Simulation summary

1. trigonal CdZn5S6 (space group #156), neutral S vacancy (site 5 of 6), supercell size: 36 atoms, reference: pure elements: PBE+D3 (remark: doubtful: it includes the strain energy of another functional's geometry) formation energy 3.76 eV
2. B2 NiMn (110), 8.1 Å thick film: DFT-PBEsol surface energy 2.00 J/m²